Q: What does the study of doping limits (r²SCAN+rVV10, against HSE06's band edges) give for cubic LiScNiGe [No. 216]?
A: The p-type Fermi-level pinning energy above the valence-band maximum is -0.65 eV and the n-type doping limit below the CBM is 0.72 eV.